Within DFT-PBEsol, CdZnMg₄O₆ (space group Pm) is found to have a total (electronic + ionic) dielectric constant of 14.7.
A neutral In-on-P antisite (site 1 of 2) in ordered In₀.₅Ga₀.₅P₀.₇₅As₀.₂₅ (space group Amm2) (32-atom cell, from the pure elements) was studied in r2SCAN+D3(BJ)-ATM, where its formation energy E_f equals 2.65 eV.
Within DFT-r2SCAN, the AuLa₅(110) surface (space group P4/mmm) (7.9 Å film) is found to have a surface energy of 0.74 J m-2.
Within DFT-r2SCAN, the PdS(101) surface (space group P4₂/mmc) (9.1 Å film) is found to have a surface energy of 0.75 J m-2.
Pb substituting for Sn (site 1 of 2) in Sn2GeSi11 (space group Cm) (1 in 6) was studied in DFT-HSE06, where its calculated maximum bandgap in the neighbourhood of the Fermi energy equals 0.418 eV and its calculated energy gap between occupied and unoccupied states equals 0.418 eV.
Ba₂P₇Br (space group P2₁/m) was studied in DFT-HSE06, where its cell length a equals 6.351 Å, its lattice parameter b equals 6.932 Å and its unit cell dimension c equals 11.97 Å.
LiNbO3-type TaLiO₃ was studied in DFT-HSE06, where its calculated maximum bandgap in the neighbourhood of the Fermi energy equals 5.292 eV and its calculated energy gap between occupied and unoccupied states equals 5.292 eV. When it is measured, the band gap is 4.8 eV.
Within DFT-r2SCAN, the Co₂Y₂Mg₃(100) surface (space group Cmmm) (7.4 Å film) (remark: doubtful: it includes the strain energy of another functional's geometry) is found to have a surface energy of 1.24 J m-2.
Within DFT-HSE06, a Rh atom occupying a Cu lattice site in Cu₂BaO₂ (space group I4₁/amd) (1 in 12) is found to have a calculated energy gap between occupied and unoccupied states of 1.485 eV, a net spin magnetic moment per cell of 2 μB and a maximum atom-resolved spin moment of 1.303 μB.
Within DFT-r2SCAN, a C atom occupying a N lattice site (3-fold site) in FeN₄ (space group P-1) (1 in 28) is found to have an electronic density of states near the Fermi level (within about 0.4 eV) of 0.174 states/eV per atom, a spin polarisation near the Fermi level of -18.96 %, a net spin magnetic moment per cell of 1.026 μB and a maximum atom-resolved spin moment of 0.798 μB.
The neutral Y self-interstitial in Y₃O (space group P6₃22) (24-atom cell, Y-rich) was studied in r2SCAN+D3(BJ), where its formation energy E_f equals 2.44 eV.
Li2Y2I5Br3 (space group Cm) was studied in rev-vdW-DF2, where its mixing energy relative to LiYI₄ and LiYBr₄ in the P2/m structure equals 5.843 meV per atom.
Within DFT-HSE06, NbTi₅ (space group P2/m) is found to have a calculated electronic band gap of 0.00 eV.
Within MS-PBEl, Ag₂YBa (space group P4/mmm) is found to have an electronic density of states near the Fermi level (within about 0.2 eV) of 0.845 states/eV per atom and an average electron speed at the Fermi level of 4.246 10⁵ m/s.
A neutral Zr vacancy defect in In₃TiZr₃Se₈ (space group R-3m) (30-atom cell) was studied in DFT (LDA), where its electronic density of states near the Fermi level (within about 0.4 eV) equals 0.350 states/eV per atom.
A neutral interstitial C atom in CoFe₃Si₄ (space group R3) (32-atom cell, from the pure elements) was studied in DFT-PBEsol, where its formation energy E_f equals 3.09 eV.